Calculated properties

At the r²SCAN level, the Σ11 (441)/(-2-25)[1-10] asymmetric tilt grain boundary in fcc Au (remark: a lower structure may exist; may depend on the cell's size) shows a closest Au-Au approach of 2.71 Å.